DFT results

manganese occupying aluminum sites at a Σ7 (321)/[1̄11] symmetrical tilt boundary in NiAl with the CsCl structure, 1.09 solute atoms per nm²; RPBE (remark: not checked against measurements); segregation energy at the most favorable site relative to the corresponding bulk NiAl site, negative if segregating -0.15 eV